Compound  Symmetry  System  Functional  Remark  Result
amorphous 2:2:1 indium-gallium-zinc oxide  -  O atom (bonded to 2 In and 1 Ga; 3.92 Å from the defect) at interstitial H (charge +1; as a hydroxyl; nearest metals Zn at 2.3 Å, In at 2.5 Å, Zn at 2.6 Å, In at 2.6 Å and In at 2.8 Å)  DFT-r2SCAN  not checked against measurements; a learned potential made the glass; without the cell's charged background, about 0.2 eV higher per unit of positive charge; with the core hole its sign may differ  O 1s binding energy shift in the initial-state approximation, relative to the O mean in the pristine film 0.10 eV; initial-state oxygen 1s core-electron binding energy minus that of the same atom without the defect 0.14 eV
NH2/NH-terminated β-Si3N4(0001) with 6.0 NH2 nm⁻² and 6.0 NH nm⁻²  -  surface N atom (bonded to 3 H and Si; donating an H bond to I, donating an H bond to N; level with the adsorbate-free surface's top heavy atom) beside reacted HI (split into I (with no bond to the surface) and H (on N)), coverage 0.67 per nm²  r2SCAN+rVV10  other products may be lower  shortest N–H bond length 1.02 Å; length of the longest nitrogen–hydrogen bond 1.06 Å; bond length d(N-Si) 1.83 Å; H-bond distance between its own H and the accepting N atom 1.78 Å; H-bond distance between its own H and the accepting I atom 2.35 Å
interstitial H in amorphous In-Ga-Zn oxide (In:Ga:Zn = 4:1:1)  -  174-atom sample no. 4  HISS + transition-state theory with r2SCAN prefactors  a learned potential made the glass; the activation energy is too high, to judge by measurements  effective activation energy of defect diffusion, charge state +1, 100 to 400 °C 1.50 eV; log10 D_0 (cm²/s), q = +1, 100–400 °C -0.7
amorphous 1:3:2 indium-gallium-zinc oxide  -  O atom (bonded to 2 In and 2 Zn; 2.86 Å from the defect) at an O vacancy holding one H (charge -1; as H on metal; the missing O was bonded to 1 In, 1 Ga and 1 Zn; nearest metals Zn at 1.8 Å, In at 2.3 Å, Ga at 2.8 Å, Zn at 3.2 Å and Ga at 3.5 Å)  LAK on r2SCAN geometries  such values missed their lab check; a learned potential made the glass; metals trap two of the electrons, and in HSE06 such forms are almost never as stable as charge +1; includes a lasting rearrangement of the glass  C_Q(¹⁷O) 3.15 MHz
amorphous In-Ga-Zn oxide (In:Ga:Zn = 1:3:6)  -  Ga atom (bonded to 5 O; to 4 O without the defect; 2.46 Å from the defect) at interstitial H (charge +1; as a hydroxyl; nearest metals Zn at 2.4 Å, Ga at 2.4 Å, Ga at 2.5 Å, Ga at 2.5 Å and Zn at 2.6 Å)  DFT-r2SCAN  such values missed their lab check; a learned potential made the glass; includes a lasting rearrangement of the glass  ⁷¹Ga quadrupole coupling C_Q (eQV_zz/h) -16.5 MHz; η_Q 0.24
Si–C scission (cluster: Si(OH)2F-CH3, model for: low-k OSG, etchant: aq. HF2⁻)  -  3 further explicit waters, etchant at 1 mol/L, direct path with no adduct  PBE0-D3(BJ)/SMD//B3LYP-D4  this method missed its lab check  Gibbs free energy of the reactant complex relative to the separated reactants at 25 °C 6.2 kJ/mol; Gibbs energy of the transition state relative to the separated reactants (Si-F forms, Si-C breaks and H transfer, 25 °C) 146.2 kJ/mol; Gibbs energy ΔG of the post-reactive complex relative to the reactants at infinite separation (25 °C) -85.0 kJ/mol
elementary step cyclo[C(CH2)CCCCHCH]* → cyclo[C(CH)CCCCHCH]* + H* on the Ru(10-15) surface  -  -  optB88-vdW//rev-vdW-DF2  not checked against measurements  Δ_rE for separately adsorbed species 0.16 eV
Ge  -  O_Ge, at the measured lattice, charge 0, C2v symmetry, local vibrational mode: the highest of 2, an asymmetric Ge-O-Ge stretch  DFT-r2SCAN  -  fractional contribution of the defect's oxygen atom to the kinetic energy of the mode 0.90; greater of the fractional contributions to the mode kinetic energy from the 2 Ge neighbours 1.84 Å away from the O of the defect 0.05; kinetic energy fraction of the mode localized on the smaller contributor of the 2 Ge neighbors at 1.84 Å from the defect O 0.05; vibration angle of the defect's O atom from a ⟨110⟩ direction 0 deg
charge-compensated Y/Sc co-doped polar orthorhombic HfO2 (Pca2_1) with Y on 3.12% and Sc on 3.12% of cation sites and vacancies on 1.56% of O sites  -  stress-free, one quasi-random Hf30YScO63 cell, lowest unconstrained path found for polarization reversal in 32 formula units  HSE06 on r2SCAN+rVV10 geometries  -  calculated E_gap (at the transition state) 5.07 eV
NbAs  I41md  -  PBEsol on rescaled r2SCAN geometries  not checked against measurements  area-normalised bulk conductance in the ballistic limit ([010] direction, 300 K) 0.0543 ×10¹⁵ S/m²
amorphous 3:2:1 indium-gallium-zinc oxide  -  Ga atom (bonded to 4 O; 3.39 Å from the defect) at an O vacancy (charge 0; the missing O was bonded to 2 In and 1 Zn; nearest metals In at 1.6 Å, In at 2.3 Å, Ga at 2.8 Å, Zn at 2.9 Å and Ga at 3.4 Å)  LAK on r2SCAN geometries  such values missed their lab check; a learned potential made the glass  ⁷¹Ga quadrupole coupling C_Q (eQV_zz/h) 8.9 MHz
reaction H2* → 2 H* on Al-terminated γ-TiAl(110)  -  -  RPBE//rev-vdW-DF2  not checked against measurements  Δ_rE for separately adsorbed species -0.81 eV
Σ5 (210)[001] symmetric tilt grain boundary of Cu3Au-type Al3Sc with substitutional Mn on Al sites  -  0.89 solute atoms per nm²  RPBE  not checked against measurements  segregation energy at the most favourable site relative to the corresponding bulk Al3Sc site, negative if bound -0.59 eV
MoSi2  I4/mmm  C11b structure, under a constant hydrostatic tension of 2 GPa, in tension along [100], other stresses relaxed, stress and strain counted from the hydrostatic state  DFT-r2SCAN  -  minimum phonon frequency over q-points commensurate with a small supercell at a tensile strain of 10% (excluding acoustic modes at Γ, imaginary given as negative) 3.70 THz; minimum phonon frequency over q-points commensurate with a small supercell at a tensile strain of 12.5% (excluding acoustic modes at Γ, imaginary given as negative) 2.68 THz
amorphous In-Ga-Zn oxide (In:Ga:Zn = 4:2:3)  -  O atom (bonded to 1 In and 2 Zn; 3.51 Å from the defect) at an O vacancy (charge 0; the missing O was bonded to 2 In and 2 Zn; nearest metals In at 2.1 Å, Zn at 2.1 Å, Zn at 2.6 Å, In at 3.2 Å and In at 3.5 Å)  LAK on r2SCAN geometries  such values missed their lab check; a learned potential made the glass; it may ionize in a larger cell; includes a lasting rearrangement of the glass  C_Q(¹⁷O) 5.07 MHz
unimolecular decomposition of PbBr3(g) to PbBr2(g) and Br(g)  -  -  PBE0-D3(BJ)//ωB97X-D3(BJ)  not checked against measurements  0 K bond dissociation energy 0.97 eV
gas-phase dissociative electron attachment e⁻ + Rh(allyl)(CO) → Rh(CO) + allyl⁻  -  -  PBE0-D3(BJ)//ωB97X-D3(BJ)  not checked against measurements  minimum energy thermochemically required for the reaction at 0 K 2.41 eV
clean NiAl(110) slab  -  N atom (bonded to 2 H and N) of intact adsorbed N2H4, coverage 1.08 per nm²  r2SCAN on r2SCAN+rVV10 geometries  -  Q_Bader of N (ground state) -0.75 e; QTAIM charge of N in the presence of the core hole, including the hole's charge -0.96 e; Bader electron gain ΔN of the adsorbate in response to core ionization (overestimates the transferred charge) 0.49
GaS monolayer, free-standing, with one top-side S point vacancy and one Pt atom  -  -  rev-vdW-DF2 on r2SCAN+rVV10 geometries  the same calculation in r2SCAN+rVV10 missed its lab check  E_ads at the most favorable site, referenced to the isolated atom, positive for binding 6.89 eV; energy change from an adatom on the pristine sheet to the most stable site -3.36 eV
alpha-Al2O3  -  V_Al–Mg_Al center, charge -1, spin 1/2, about C1 symmetry, nucleus: O with 3 Al at 1.86 to 1.92 Å, with the most spin  DFT-HSE06  the ground state is unsure  ¹⁷O A_iso -51.1 MHz; ¹⁷O anisotropic hfi parameter (A∥ − a)/2 -123 MHz; eQV_zz/h at the ¹⁷O nucleus -13.1 MHz; quadrupolar asymmetry parameter η_Q 0.19; atomic spin population (Voronoi partitioning) 0.787 electrons; PAW-sphere s spin population of the atom 0.012 electrons
a-SiO2 with an OH site density of 4.1 sites/nm²  -  reaction O-H* + HfCl4 → O-HfCl3* + HCl at a full inhibitor layer of trimethoxy(phenyl)silane (bound by SiPh(OMe)3 + H* → SiC8H11O2* + CH4O; 2.1 per nm²), less one molecule per cell,, 1.45 nm² cell, gas at 10 Pa  transition-state theory on rev-vdW-DF2//r2SCAN+rVV10  not checked against measurements; one patch of a glass that a learned potential made; the reference layer relaxed to a lower form; the slab has a lower form; with estimated vibrations  log10(net TOF / s⁻¹) at 150 °C, without competing reactions 4.1; log10(net TOF / s⁻¹) at 250 °C, without competing reactions 4.0; log10(net TOF / s⁻¹) at 350 °C, without competing reactions 3.6
the gas-phase dissociative ionization e⁻ + YEtCl2 → YCl2 + C2H5⁺ + 2 e⁻  -  -  B2GP-PLYP-D3(BJ)//ωB97X-D3(BJ)  not checked against measurements  minimum energy thermochemically required for the reaction at 0 K 10.80 eV
initially bare Mo(100), after adsorbing 2.5 S per nm²  -  reaction H2S(g) → S(surface) + H2(g), 0.79 nm² cell  RPBE//r2SCAN+rVV10  r2SCAN+rVV10 missed its lab check; r2SCAN+rVV10's magnetism here may be an artefact  ΔE_r averaged over coverage from 0 to this value -3.06 eV
tricarbonyl(1,3-cyclohexadiene)ruthenium adsorbed on bare RuO2(110)  -  coverage 0.85 per nm², intact  rev-vdW-DF2  the same calculation in r2SCAN+rVV10 missed its lab check; partly dissociated, with a bond stretched by over 18%  binding energy to the surface (negative if bound) -1.72 eV
Ti solute atom at the [1-10]-axis Σ11 symmetric tilt CSL boundary on the (113) plane of fcc Ir  -  most stable site, one solute atom per 0.86 nm²  DFT-r2SCAN  -  minimum Ti-Ir distance from the solute 2.64 Å; QTAIM charge of the Ti solute 1.61 e; Voronoi cell volume of the Ti solute 14.1 Å3
TaFeP  Pnma  r2SCAN structure, axes b < a < c  LAK + Boltzmann transport with a constant mean free path  not checked against measurements  Δρ_⊥/ρ_0 (orbital, averaged over three axes, Bλ = 100 T·nm) 1.3 %; Δρ_⊥/ρ_0 (orbital, averaged over three axes, Bλ = 1000 T·nm) 50 %; longitudinal orbital MR ratio [ρ(B) − ρ(0)]/ρ(0) at Bℓ = 100 T nm, three-axis mean 0.56 %; longitudinal orbital MR ratio [ρ(B) − ρ(0)]/ρ(0) at Bℓ = 1000 T nm, three-axis mean 13 %
the aqueous cleavage of the Si-H bond of SiHF2-H by OH⁻  -  3 further explicit waters, etchant at 1 mol/L, associative path  r2SCAN-D4/SMD//B3LYP-D4  this method missed its lab check; no saddle was found, so a constrained structure stands in for it  Gibbs free energy of the first transition state (Si-O bond formation and H transfer) relative to the separated reactants at 25 °C 30.3 kJ/mol; ΔG‡ of TS3 for Si–O formation with H transfer at 25 °C, measured from the separated reactants 0.1 kJ/mol
NiCl2(10-14) with a single NiCl2 unit added  -  reaction Ni(hfac)* + Cl* → NiCl(hfac)(g) at the added Ni atom (originally bonded to 4 Cl), 1.44 nm² cell  rev-vdW-DF2//r2SCAN+rVV10  not checked against measurements  E_des(etch product) 1.41 eV
reaction Ti(CH3CH(CH2)CH3)(N(CH3)2)2Cl* + H* → Ti(N(CH3)2)2Cl* + CH3CH(CH3)CH3* on Al-terminated Al3Ti(110)  -  -  optB88-vdW//rev-vdW-DF2  this method puts whole depositions too far uphill  Δ_rE for separately adsorbed species -1.01 eV
the sublimation 1/2 Ga2(tBu)4(C2H6NO)2(s) → GaC10H24NO(g) (C2H6NO has SMILES CN(C)[O-])  -  molecular crystal, space group P-1, 2 formula units per primitive cell  r2SCAN-D4//rev-vdW-DF2  the same calculation in rev-vdW-DF2 missed its lab check on differences between like compounds  electronic sublimation energy (no vibrational corrections) 138.8 kJ/mol; sublimation enthalpy at 298 K from the static energy with a −2RT correction 133.8 kJ/mol
amorphous Si28B6P4O75 (BPSG, 3 B : 2 P : 14 Si)  -  reaction Si-O + H2 → Si-H + H-O of one molecule with one Si-O bond, at one 1.61 Å bond picked as typical, with the attacked Si bonded to 4 O, and the leaving O to 2 Si at an angle of 137° to the bond  transition-state theory on r2SCAN+rVV10  not checked against measurements; the glass is a bond-switching model; may be several orders of magnitude too high; no tunnelling or back reaction  log10 of the rate constant in s⁻¹ from the pre-reaction complex at 25 °C -33.9; log10(r/s⁻¹) for the per-bond rate r at 25 °C and an equilibrium gas pressure of 1 bar -40.3
the gas-phase oxidative addition IrCl(CO)2 + NH3 → IrH(NH2)Cl(CO)2  -  -  ωB97X-D3(BJ)  -  entropy of the singlet transition state relative to the separated reactants at 298 K and 1 bar -160.7 J/(mol K); zero-point energy of the singlet transition state relative to the separated reactants -1.7 kJ/mol